Computed values

At the PBEsol level, B2 CuPd (Pm-3m) (+3% equibiaxial strain in (110)) shows a mean Fermi velocity ⟨vF⟩ of 3.837 10⁵ m/s, a ħω_p (directional average) of 5.857 eV, a ρ × λ (directional average) of 9.102 10⁻¹⁶ Ω m², a strain energy per atom of 19.79 meV/atom and an average in-plane normal stress (+ tensile, − compressive) of 7.578 GPa.